DFT results

compound & case & theory & remark & gallium-71 quadrupolar coupling C_Q [MHz] & η (EFG) \\
\hline
amorphous InGaZnO4 of low density (4.75 g/cm³) & Ga atom (neighbours O at 1.83, 1.89 and 1.90 Å; H at 1.55 Å; nearest metal Zn at 3.06 Å; 1.55 Å from the defect) at interstitial H (charge -1; as H on metal; nearest metals Ga at 1.6 Å, In at 2.9 Å, Zn at 2.9 Å, In at 3.1 Å and Zn at 3.1 Å) & HSE06 on r2SCAN geometries & such values missed their lab check; a learned potential made the glass; the structure isn't a minimum in HSE06; usually not the lowest form at this charge; includes a lasting rearrangement of the glass & -26.4 & 0.37 \\